compound & symmetry & functional & result \\
\hline
Mg$_4$In$_7$Al & P$\bar{3}$m1, No. 164 & r2SCAN & average QTAIM charge of Mg 1.40 e; average QTAIM charge of In -0.86 e; average QTAIM charge of Al 0.42 e \\
Ta$_2$VRh & P4/mmm, No. 123 & r2SCAN & V NQCC (absolute value) 5.21 MHz; highest nuclear quadrupole resonance frequency of vanadium 1.12 MHz; EFG tensor eigenvalue V$_{zz}$ for Rh -9.11 ×10²¹ V/m²; quadrupole asymmetry parameter for rhodium 0.00 \\
Tl$_2$Ag$_2$GeTe$_4$ & Fmm2, No. 42 & r2SCAN+rVV10 shifted to the HSE06 gap & theoretical E$_{onset}$ − E$_g$ 0.46 eV; direct absorption onset at α = 10 μm⁻¹ 1.68 eV; α$_{direct}$ at λ = 589 nm 30 per μm; ideal solar cell efficiency for a 0.5 μm thick absorber with direct absorption only 18.4 % \\
ScCo$_4$Zn$_8$ & I4/mmm, No. 139 & r2SCAN & unscreened Drude plasma energy 4.05 eV; lowest of the three principal unscreened plasma energies 3.11 eV; lowest plasmon energy 13.60 eV; −ε$_1$/ε$_2$ at 633 nm 0.09; α$_s$ (opaque sample) 41 %; fraction of daylight transmitted by a 10-nm-thick film 26 % \\
CuFe$_2$(AsO$_4$)$_2$(OH)$_2$ & P$\bar{1}$, No. 2 & r2SCAN+U shifted to the HSE06 gap & principal refractive index at 589 nm (32° from a) 1.85; refractive index at 589 nm at 38° to the c axis 1.91; refractive index at 589 nm in a direction 46° from the b axis 1.92 \\
CoP$_2$O$_7$ & P2$_1$/c, No. 14 & r2SCAN+U & volume 11 Å³ per atom \\
TlLuTe$_2$ & R$\bar{3}$m, No. 166 & r2SCAN+rVV10 & 6s-projected electron count per Tl site in the occupied bands 1.9; occupied Tl 6s band center relative to the valence band maximum -5.62 eV; 6p-projected electron count per Tl site in the occupied bands 1.0; 5d-projected electron count per Lu site in the occupied bands 1.9; 4f-projected electron count per Lu site in the occupied bands 14; occupied Lu 4f band center relative to the valence band maximum -5.94 eV \\
Rb$_2$BiAuCl$_6$ & P1, No. 1 & r2SCAN+rVV10 & 4p-projected electron count per Rb site in the occupied bands 6.0; occupied Rb 4p band center relative to the valence band maximum -9.47 eV; 6s-projected electron count per Bi site in the occupied bands 2.0; occupied Bi 6s band center relative to the valence band maximum -9.19 eV; 6p-projected electron count per Bi site in the occupied bands 1.9; 5d-projected electron count per Au site in the occupied bands 9.6 \\